First-principles data

## 8H-SiC, -1.6% isotropic strain within the (11-20) plane
r²SCAN results
hole effective mass m_h* harmonically averaged over directions: 0.572 mₑ
energy difference ΔE with respect to the unstrained lattice: 9.801 meV per atom
⟨σ_∥⟩ (tension positive): -9.591 GPa
experiment: unstrained SiC (α, hexagonal, P63mc): hole mass = 1 m_e

## KBiZr2O6 (#146)
LDA+U results
remark: doubtful
hole effective mass m_h* harmonically averaged over directions: 2.268 mₑ

## Be2HgZn2Se5 (#160), under uniaxial strain of -1.5% in the [11-20] direction
PBEsol results
hole effective mass m_h* harmonically averaged over directions: 0.340 mₑ
energy difference ΔE with respect to the unstrained lattice: 1.187 meV per atom
σ (uniaxial, tension positive): -1.149 GPa

## SnBi4S7 (#8), under uniaxial strain of -1.5% in the [100] direction
r²SCAN results
hole effective mass m_h* harmonically averaged over directions: 0.402 mₑ
energy difference ΔE with respect to the unstrained lattice: 0.669 meV per atom
σ (uniaxial, tension positive): -0.506 GPa